crystal; case; functional; remark; result
cyclo[C(CH2)CCHCHCH] adsorbed on Sc/Si-terminated ScSi(010) (axes c < a < b); -; rev-vdW-DF2; -; "total net Bader charge summed over the adsorbate atoms -1.77 e; ΔΦ_ads at an area of 1.16 nm² per adsorbate 0.63 eV; highest adsorbate normal-mode frequency (harmonic approximation) 3113 1/cm"
β-Si3N4(0001) with 6.0 NH2 and 6.0 NH per nm²; "etch step (*N)SiF3 + HF(g) + NH3(g) → *NH + NH3(g) + SiF4(g) (HF breaking the last Si-N back bond, with NH3 as the proton's relay; once the site has reacted with 2 HF; the site also has a dative bond), 1.50 nm² cell"; transition-state theory on ωB97M-V//r2SCAN+rVV10 with a CCSD(T) cluster correction; "r2SCAN+rVV10 missed its lab check on barriers; the reference surface relaxed to a lower form"; "lg(k/s⁻¹) at 25 °C, reactant already adsorbed -3.7; lg(k/s⁻¹) at 250 °C, reactant already adsorbed 3.1; lg(k/s⁻¹) at 600 °C, reactant already adsorbed 6.8"